First-principles data

Formula & Symmetry & System & Functional & Result \\
\hline
La2O6Te & R-3 & - & PBEsol & unit-cell edge length a 5.813 Å; lattice constant c 13.11 Å; volumetric mass density 6.509 g/cm3; ⟨d_NN⟩ 2.029 Å \\
Mn5Ni3O12 & Im-3 & - & PBE+U & unit-cell edge length a 7.298 Å \\
HfMo2N6Zr3 & P-3m1 & +1% isotropic strain within the (11-20) plane & PBEsol & unit-cell edge length a 3.027 Å; lattice constant c 17.41 Å; volumetric mass density 8.829 g/cm3; ⟨d_NN⟩ 2.239 Å; minimum first-shell coordination distance d_min of Zr 2.307 Å; maximum first-shell Zr–neighbour separation r_max 2.328 Å \\
Cr5FeSe3Te3 & P3m1 & -0.5% biaxial strain in the (0001) plane & PBEsol & unit-cell edge length a 3.819 Å; lattice constant c 17.41 Å; volumetric mass density 7.065 g/cm3; ⟨d_NN⟩ 2.602 Å; minimum first-shell coordination distance d_min of Se 2.487 Å; maximum first-shell Se–neighbour separation r_max 2.625 Å \\
GeO6Si2 & C222 & -1% isotropic strain within the (100) plane & PBEsol & unit-cell edge length a 5.224 Å; length of lattice vector b 8.993 Å; lattice constant c 5.638 Å; volumetric mass density 2.819 g/cm3; ⟨d_NN⟩ 1.638 Å; strain along the (100) plane normal 0.999 % \\
GeSe4Te & Cmmm & - & PBEsol & unit-cell edge length a 8.896 Å; length of lattice vector b 9.115 Å; lattice constant c 3.897 Å; volumetric mass density 5.425 g/cm3; ⟨d_NN⟩ 2.609 Å; minimum first-shell coordination distance d_min of Ge 2.556 Å \\
PtRhW6 & P4/mmm & +1% isotropic strain within the (001) plane & r2SCAN & unit-cell edge length a 4.000 Å; lattice constant c 7.815 Å; volumetric mass density 18.61 g/cm3; ⟨d_NN⟩ 2.790 Å; minimum first-shell coordination distance d_min of W 2.784 Å; maximum first-shell W–neighbour separation r_max 2.828 Å \\
K5RbS6 & Amm2 & -1.5% biaxial strain in the (100) plane & PBE & unit-cell edge length a 6.074 Å; length of lattice vector b 14.76 Å; lattice constant c 8.480 Å; volumetric mass density 2.068 g/cm3; ⟨d_NN⟩ 2.672 Å; minimum first-shell coordination distance d_min of K 3.132 Å \\